DFT (PBE) predicts that B1 HfC (ε_biax = -3% in the (110) plane) has a volume of 12.1 Å³ per atom.
DFT (PBE) gives Ni2Pd2Si3Ge in Pm (on the lattice of Pt2Pd2Si3Ge) a density of states within about 0.2 eV of the Fermi energy of 0.347 states/eV per atom.
r2SCAN meta-GGA predicts that Sc2GeHfO7 in Cm (-1% biaxial strain in the (001) plane) has an effective mass of electrons of 1.73 m_0.
DFT (PBEsol) predicts that alpha-LiBO2 (remark: doubtful) has a hole effective mass mh* harmonically averaged over directions of 2.141 m_0.